DFT results

Hf₅Ni (P4/mmm) (on the lattice of Hf5Pd) was studied in DFT-PBEsol, where its calculated band gap equals 0.0 eV.